HSE06 without dispersion (on r²SCAN+rVV10's structures) gives Sb2TeSe2 (C2/m) (scheme: MBD-FI, parts: chains) a binding energy of chains in HSE06 without a dispersion term of 103 meV/Å.